compound  symmetry  method  incompressibility [GPa]
tetragonal AgO$_{4}$VZn  No. 82  DFT-PBEsol  64